{"formula": "FeGa2Ni9", "sg": "P4/mmm", "xc": "r2SCAN", "magnetic moment [μB/atom]": 0.61}
{"formula": "IrRuV2", "sg": "P2_1/m", "xc": "r2SCAN", "magnetic moment [μB/atom]": 0.14}
{"formula": "CsEuS4V", "sg": "P2_1/m", "xc": "r2SCAN+rVV10", "magnetic moment [μB/atom]": 1.00}
{"formula": "Ce3O6Rb2", "sg": "C2/m", "xc": "r2SCAN+U", "magnetic moment [μB/atom]": 0.18}
{"formula": "Fe2Pd6Pt", "sg": "P2_1/c", "xc": "r2SCAN", "magnetic moment [μB/atom]": 0.99}
{"formula": "CsPb2NpCl8", "sg": "P-1", "xc": "r2SCAN+rVV10", "magnetic moment [μB/atom]": 0.33}
{"formula": "Ir2VZn", "sg": "P4/mmm", "xc": "r2SCAN", "magnetic moment [μB/atom]": 0.15}
{"formula": "ordered Ba0.5Sr1.5Ir", "sg": "C2/m", "xc": "r2SCAN+rVV10", "magnetic moment [μB/atom]": 0.01}
{"formula": "V5Mn6Si", "sg": "Cmmm", "xc": "r2SCAN", "magnetic moment [μB/atom]": 0.42}
{"formula": "CaNi2O4", "sg": "Pbcm", "xc": "r2SCAN+U", "magnetic moment [μB/atom]": 0.29}
{"formula": "Ac2CeCs3Te6", "sg": "C2/m", "xc": "r2SCAN+rVV10", "magnetic moment [μB/atom]": 0.08}
{"formula": "GeTaY", "sg": "P4/nmm", "xc": "r2SCAN", "magnetic moment [μB/atom]": 0.22}
{"formula": "MnAu5Bi", "sg": "P4/mmm", "xc": "r2SCAN", "magnetic moment [μB/atom]": 0.00}
{"formula": "HfMnO6Ta", "sg": "P4_2nm", "xc": "r2SCAN+U", "magnetic moment [μB/atom]": 0.00}
{"formula": "F6FeSr", "sg": "R-3m", "xc": "r2SCAN+U", "magnetic moment [μB/atom]": 0.50}
{"formula": "Ti4BiN", "sg": "Cmcm", "xc": "r2SCAN", "magnetic moment [μB/atom]": 0.00}